Simulation summary

Q: What does DFT (r2SCAN) give for hafnium tantalum ruthenium oxide (HfTaRu2O8) (space group C2/m)?
A: The density is 8.351 g/cm³, the mean distance to the nearest neighbour is 2.004 Å, the lattice constant a is 9.307 Å, the lattice constant b is 6.340 Å, the lattice constant c is 4.648 Å and the β of the conventional cell is 90.20 °.

Q: What does DFT (r2SCAN) give for M-carbon (C)?
A: The density is 3.366 g/cm³, the mean distance to the nearest neighbour is 1.522 Å, the lattice constant a is 9.170 Å, the lattice constant b is 2.518 Å, the lattice constant c is 4.138 Å and the β of the conventional cell is 97.02 °.
Measurements on C (hexagonal diamond, P63/mmc) find a density of 3.51 g/cm³ (theoretical density).

Task: estimate the DFT (r2SCAN) result for calcium gold germanide (CaAuGe2) (space group Cmcm).
Answer: density 7.414 g/cm³, mean distance to the nearest neighbour 2.706 Å, lattice constant a 4.425 Å, lattice constant b 18.97 Å, lattice constant c 4.080 Å and mean distance from the Ca site to its 14 nearest neighbours 3.357 Å

Q: What does r2SCAN+rVV10 give for MgSn2Br6 (space group C2/m)?
A: The density is 4.464 g/cm³, the mean distance to the nearest neighbour is 2.742 Å, the lattice constant a is 16.89 Å, the lattice constant b is 4.070 Å, the lattice constant c is 8.025 Å and the β of the conventional cell is 91.68 °.

Task: estimate the r2SCAN+D3(BJ) result for C6Cl4F8N2O6 (space group P-1).
Answer: density 2.145 g/cm³, mean distance to the nearest neighbour 1.378 Å, lattice constant a 5.579 Å, lattice constant b 6.094 Å, lattice constant c 11.80 Å and mean distance from the Cl site to its first shell of neighbours 1.784 Å

Task: estimate the DFT (r2SCAN) result for zirconium cobalt antimonide (ZrCo2Sb) (space group P63/mmc).
Answer: density 8.872 g/cm³, mean distance to the nearest neighbour 2.570 Å, lattice constant a 4.156 Å, lattice constant c 8.279 Å and mean distance from the Co site to its 11 nearest neighbours 2.701 Å

Q: What does DFT (r2SCAN) give for Ag2CdSe2SnTe2 (space group Aem2)?
A: The density is 5.746 g/cm³, the mean distance to the nearest neighbour is 2.659 Å, the lattice constant a is 8.905 Å, the lattice constant b is 9.032 Å and the lattice constant c is 12.36 Å.

Task: estimate the DFT (r2SCAN) result for AlFeGaSc4Zn (space group R3m).
Answer: density 4.641 g/cm³, mean distance to the nearest neighbour 2.778 Å, lattice constant a 4.656 Å, lattice constant c 22.74 Å and mean distance from the Fe site to its 8 nearest neighbours 2.810 Å